| Formula | System | Theory | Remark | Hirshfeld charge at the Rh center of the product [e] |
|---|---|---|---|---|
| gas-phase reaction of Rh(acac)(cod) with SiH$_{2}$Cl$_{2}$ to give Rh(SiH$_{2}$Cl)(acac)(cod)Cl | acac: acetylacetonate, cod: 1,5-cyclooctadiene | ωB97X-D3(BJ) | a species has a lower, rearranged form | 0.40 |